Calculated properties

crystal & symmetry & theory & volume per atom [A^3/atom] \\
\hline
Nb8Ge & Fmmm & r2SCAN+rVV10 & 17.5 \\
ZnCdLa$_{2}$Sb$_{2}$O$_{2}$ & P$\bar{4}$m2, no. 115 & MACE-MPA-0 (machine-learned potential) & 22.4 \\
SrCaAuO2Cl & P2/m & SevenNet-l3i5 (machine-learned potential) & 21.1 \\
Sn$_{6}$IrCu$_{2}$Rh$_{3}$Ba$_{3}$ & F222, no. 22 & r2SCAN & 24.4 \\